Computed values

K2Cd2SnAs (P4mm) was studied in phonons alone in r2SCAN, at 300 K, where its mean free path of electrons at 300 K in r2SCAN equals 13.5 nm.

trigonal Ho2Cu2GaSi (P3m1) was studied in phonons alone in r2SCAN, at 300 K, where its mean free path of electrons at 300 K in r2SCAN equals 6.2 nm.